Simulation summary

Within optB88-vdW//rev-vdW-DF2, CpH adsorbed on W(110) (remark: the same calculation in rev-vdW-DF2 missed its lab check) is found to have an adsorption energy, with more negative values meaning stronger binding of -2.41 eV and a formation energy referenced to gas-phase CH₄ and H₂ of 3.56 eV.
An O atom (of a hydroxyl; neighbours In at 2.13 Å (which has 5 O), In at 2.25 Å (6 O), In at 2.53 Å (6 O); H at 0.978 Å; 0.98 Å from the defect) at interstitial H (charge +1; as a hydroxyl; nearest metals In at 2.4 Å, In at 2.6 Å, In at 2.7 Å, Zn at 2.7 Å and In at 3.1 Å) in amorphous In-Ga-Zn oxide (In:Ga:Zn = 4:1:1) was studied in r2SCAN ΔSCF (remark: a learned potential made the glass; without the cell's charged background, about 0.2 eV higher per unit of positive charge), where its O 1s core-level binding energy shift relative to the O average in the defect-free film equals 1.65 eV.
the elementary step BHCl₂* + * → BCl₂* + H* on Rh(211) was studied in harmonic transition-state theory on optB88-vdW//rev-vdW-DF2 (remark: the same calculation in rev-vdW-DF2 missed its lab check on barriers), where its log10(kf/s⁻¹) at 200 °C equals 12.2, its log10(kf/s⁻¹) at 300 °C equals 12.4, its log10(kf/s⁻¹) at 400 °C equals 12.6, its common logarithm of the rate constant of the back reaction in s⁻¹ per site, at 300 °C and unit coverages equals 9.7 and its log10 γ at 300 °C, γ = reaction probability per gas-surface collision equals 0.0.
A substitutional titanium impurity at the silicon site in tantalum disilicide (P6₂22, #180) was studied in PBEsol + defect scattering theory (remark: not checked against measurements), where its direction-averaged residual resistivity per atomic percent in the dilute limit equals 43.5 μΩ cm per at.%.